DFT results

- Ca1 Pd4 Si2 [P4<sub>2</sub>/mnm, No. 136]: r2SCAN room-temperature resistivity 22.0 uOhm cm
- Ca1 Pt2 Y1 [P4/mmm, No. 123]: PBEsol+SOC room-temperature resistivity 8.4 uOhm cm
- Ba1 Pt1 Sn1 [P2<sub>1</sub>3, No. 198]: PBEsol+SOC room-temperature resistivity 48.0 uOhm cm
- Co1 Ga3 [P4<sub>2</sub>/mnm, No. 136]: r2SCAN room-temperature resistivity 71.0 uOhm cm
- Nb10Si6C [P-31m]: r2SCAN room-temperature resistivity 47.0 uOhm cm
- B4 Cr1 [Pnnm, No. 58]: r2SCAN room-temperature resistivity 16.0 uOhm cm
- Eu1 Ge2 Zn2 [P4/nmm, No. 129]: PBEsol room-temperature resistivity 26.0 uOhm cm
- Pt1 Zn3 [I4/mmm, No. 139]: r2SCAN room-temperature resistivity 10.0 uOhm cm
- HP-LaPtSn: r2SCAN room-temperature resistivity 56.0 uOhm cm
- C1 N1 Sc4 Sn2 [P-3m1, No. 164]: r2SCAN room-temperature resistivity 24.0 uOhm cm
- Ca1 Pt1 Si1 [P2<sub>1</sub>3, No. 198]: r2SCAN room-temperature resistivity 27.0 uOhm cm
- Ni2 Pr2 Sn1 [Immm, No. 71]: r2SCAN room-temperature resistivity 57.0 uOhm cm